First-principles data

Formula	Space group	Functional	Unit-cell parameter a [Å]
TiMnCoSn	F-43m	r2SCAN	6.023